Simulation summary

| compound | space group | system | theory | E_strain [meV atom⁻¹] | uniaxial stress (+ tensile, − compressive) [GPa] |
|---|---|---|---|---|---|
| K4CuAgSbBi | Cm | +0.5% uniaxial strain along [001] | PET-OMAD-S (machine-learned potential) | 0.044 | 0.088 |